Calculated properties

Q: What does r2SCAN meta-GGA give for the (110) facet of Ba2RhHO2 (space group Immm)?
A: The E_vac − E_VBM is 2.87 eV.

Q: What does r2SCAN meta-GGA give for the (101) facet of Zr4W3Re5 (space group Pm)?
A: The γ_surf is 3.05 J m⁻².

Q: What does HSE06 hybrid DFT give for MgZnSi2N4 (space group Pc)?
A: The theoretical energy gap is 4.96 eV.

Task: estimate the r2SCAN meta-GGA result for the (0001) surface of MgS (space group P63/mmc).
Answer: E_vac − E_VBM 6.04 eV